## ordered In0.25Ga0.75As0.25Sb0.75 in Cm, monoclinic
PET-MAD-S 1.6 (machine-learned potential) results
B_0: 45 GPa

## Au2 In1 Mg1 Zn1 in P3m1, trigonal
r²SCAN results
remark: without LO-TO splitting
highest optical phonon frequency at Γ: 266 1/cm

## Br1 Cl1 H4 O2 Sr1 in Cm, monoclinic
vdW-DF-C09 results
calculated electronic band gap: 4.9 eV

## Al1 As1 Ga2 P2 in P-3m1, trigonal, pressurized to 1.5 GPa
PBEsol results
remark: without LO-TO splitting
highest optical phonon frequency at Γ: 283 1/cm